| Crystal | Functional | Remark | Barrier height Φ$_{Bn}$ [eV] | Barrier height Φ$_{Bp}$ [eV] |
|---|---|---|---|---|
| CoPt (100) contact to Y$_2$O$_3$ (110) | r2SCAN+rVV10 with HSE06 band edges | this method failed a lab check: a barrier's change between two metals on one substrate | 1.90 | 3.78 |